Simulation summary

H_i in a-In-Sn-Zn-O (In:Sn:Zn = 1:1:1), charge -1, with H bonded to Sn at 1.74 Å, Zn at 1.94 Å, In at 2.21 Å, and 2.21 Å from the nearest O | r²SCAN (remark: a learned potential made the glass; this method's wavenumbers just missed their lab check) | highest harmonic vibrational frequency of H: 1791 1/cm | Bader charge of H: -0.44 e
monoclinic hafnium dioxide, $\mathrm{In_{Hf}}$-$\mathrm{V_{O}}$, ground-state structure at each charge state q | HSE06 (remark: not checked against measurements) | minimum eigenvalue of the elastic dipole tensor P(q = -1), electron chemical potential at the VBM (positive for a defect that expands the host): 0.0 eV | middle eigenvalue of the elastic dipole tensor, charge state -1, E$_F$ at the valence band maximum (positive for lattice expansion): 1.3 eV | P$_{max}$(q = -1, E$_F$ = E$_{VBM}$), largest eigenvalue of the elastic dipole tensor (positive = expansion): 3.0 eV